First-principles data

Experimentally, unstrained ZnCr2S4 (kalininite, spinel, Fd-3m) has a density of 4.045 g/cm³ (natural mineral with minor Cu, V and Sb, calculated from X-ray cell). We ran DFT (PBE) on thiospinel zinc thiochromite (-2.4% (001) biaxial strain) and found that its density is 4.015 g cm⁻³, its average nearest-neighbor distance ⟨d_NN⟩ is 2.346 Å, its shortest Cr–neighbor distance in the first coordination shell is 2.382 Å, its first-shell Cr bond distance (max.) is 2.413 Å and its lattice strain perpendicular to the (001) planes is 2.381 %.
When hexagonal WHfS3Te (No. 187) is calculated with PBE+D3(BJ), the density is 7.977 g cm⁻³, the average nearest-neighbor distance ⟨d_NN⟩ is 2.575 Å, the cell parameter a is 3.306 Å, the c is 25.78 Å and the average of the 6 shortest interatomic distances from the Hf site is 2.707 Å.